| Formula | Symmetry | Case | Method | Remark | Substitution energy [eV] |
|---|---|---|---|---|---|
| Ti4Ga2AlGe5 | C2 | Hf substituting for Ti (12-fold site), 1 in 16 | HSE06 | - | -0.27 |
| delta-LiAlO2 | - | Cd_Al defect, 1 in 10 | vdW-DF-cx | doubtful: it includes the strain energy of another functional's geometry | 7.63 |
| NiAl2O4 | No. 141 | Be_Ni defect, 1 in 4 | r2SCAN | doubtful: the run may have ended in a false, metastable or unconverged electronic or spin state | -4.84 |
| Au4InSb | P2/c | Ni substituting for Au (site 1 of 2), 1 in 16 | r2SCAN | - | 0.21 |
| NbVS5 | No. 11 | Ta_V defect, 1 in 4 | HSE06+D3(BJ) | doubtful: the cells may be in different spin or electronic states, so their differences needn't come from the stated change | -2.33 |
| Sr3Cu2Zn2Sb4 | P-3m1 | Hg substituting for Zn, 1 in 6 | vdW-DF3-opt1 | doubtful: it includes the strain energy of another functional's geometry | 0.38 |
| ordered Ga0.75Al0.25Sb | No. 38 | As_Sb defect (next to 4 Ga), 1 in 16 | SevenNet-0 (machine-learned potential) | - | -0.31 |
| Pt | No. 139 | Be_Pt defect, 1 in 36 | r2SCAN | - | -1.23 |
| Zr5Pb3Sb | No. 193 | Al_Pb defect, 1 in 12 | r2SCAN | - | 0.05 |
| h-TiAl2 | - | Ru_Al defect (site 1 of 3), 1 in 24 | HSE06 | doubtful: it includes the strain energy of another functional's geometry | -0.37 |
| laitakarite (Bi4Se3) | - | Au_Bi defect (3-fold site), 1 in 16 | r2SCAN+D3(BJ) | - | 1.09 |
| Au3Cu | Pm-3m | W substituting for Au, 1 in 24 | r2SCAN+rVV10 | doubtful: it includes the strain energy of another functional's geometry | 2.36 |